Ta₄Nb₂MoW₅ (space group I4mm, tetragonal) / LDA (remark: doubtful: it includes the strain energy of another functional's geometry) / energy relative to the composition-weighted average of Ta₂NbMo₃ and Ta₂NbW₃ in their P4/mmm forms: 0.149 meV/atom